DFT results

LaCuNb2O7 (P4/mmm); HSE06 hybrid DFT; calculated band gap 1.45 eV
Ti4GeSi7 (I212121); r2SCAN meta-GGA; energy of formation -0.50 eV per atom
NiGeO3 (R-3); r2SCAN+U+rVV10; shear modulus 108 GPa; Young's modulus 278 GPa
monoclinic Hf2Ta2C3(31-1) slab (C2/m, monoclinic); r2SCAN meta-GGA; surface energy 2.14 J/m²
trigonal GaIr2O6 (P321, trigonal); r2SCAN meta-GGA; bulk modulus 255 GPa
orthorhombic WMn2B4 (Immm, orthorhombic); r2SCAN meta-GGA; largest atomic moment 2.16 μB; magnetisation 0.82 T; size of the spin polarisation at Fermi level 29 %; lead of parallel spins over the best other order 19 meV per magnetic atom
monoclinic ordered Ba0.25Sr0.75SiO3 (C2, monoclinic); r2SCAN meta-GGA; density 4.14 g/cm³; energy above competing phases 74 meV/atom; cohesive energy 6.20 eV/atom
rhombohedral Hf2NiAl3 (R-3m, rhombohedral); r2SCAN+DMFT at 600 K with a fixed double counting, paramagnetic; paramagnet's gap by DMFT 0.0 eV; mass enhancement by DMFT 1.05; electronic heat capacity coefficient γ by DMFT, per formula unit 9.3 mJ/(mol K²); largest instantaneous local moment along one axis by DMFT 1.00 μB; paramagnet's largest lasting local moment along one axis by DMFT 0.07 μB